Calculated properties

PET-OMat-S (machine-learned potential) predicts that S_C in La2Ru2CGe2 (C2/m) (1/4 substitution) has a substitution energy of -1.33 eV. SOGGA gives Na substituting for Ba in 2H-BaNiO3 (P63/mmc) (1 in 6) a substitution energy of 4.67 eV. HSE06 gives Au_Pd in Pd2Cu3 (C2/m) (1/12 substitution) a substitution energy of 0.27 eV. r2SCAN+rVV10 predicts that Ga_Fe in beta-LiFePO4 (1/4 substitution) (remark: doubtful: the reference from which the result counts may be unsound) has a substitution energy of 1.00 eV. PET-OMat-S (machine-learned potential) gives Ga_Al (next to 6 Al, 4 Ni and 4 Ru) in RuRhNiAl3 (P4mm) (1/12 substitution) a substitution energy of 0.69 eV. LDA gives Cd_Al (site 3 of 3) in Ag3InAl2Se6 (I-4) (1/4 substitution) (remark: doubtful: it includes the strain energy of another functional's geometry) a substitution energy of 1.74 eV. PBEsol predicts that S_O (site 1 of 2) in Ba3MoO6 (R-3) (1/24 substitution) has a substitution energy of 2.52 eV. PET-MAD-S 1.6 (machine-learned potential) predicts that Ti_Sc (8-fold site) in Sc3Zn2Ga (P-3m1) (1/18 substitution) has a substitution energy of 0.74 eV. r²SCAN predicts that Te_I (site 1 of 2) in RbKSr2I6 (R3) (1/18 substitution) has a substitution energy of 2.38 eV. r²SCAN predicts that Sn substituting for Sb in Rb3SbF6 (R3) (1 in 4) has a substitution energy of 0.01 eV. r²SCAN gives S_I in CsMgI3 (P63/mmc) (1/18 substitution) a substitution energy of 1.81 eV. PET-OMat-S (machine-learned potential) gives Hf_Nb in CuAu-type NbIr (1/16 substitution) a substitution energy of -0.66 eV.